Computed values

Formula; Case; Functional; Mean length of the Pt–O bonds to the ligand's carboxyl donors [Å]; Total number of HBs donated to the outer solvating waters; Number of HOH···solute hydrogen bonds from the outer waters
[Pt(C2O4)2]²⁻ anion in water; "square planar, singlet, ligand bound by 4 carboxyl O; ligand, in any protonation state: oxalate"; B3LYP-D4/C-PCM with 12 explicit outer waters; 2.027; 0.00; 9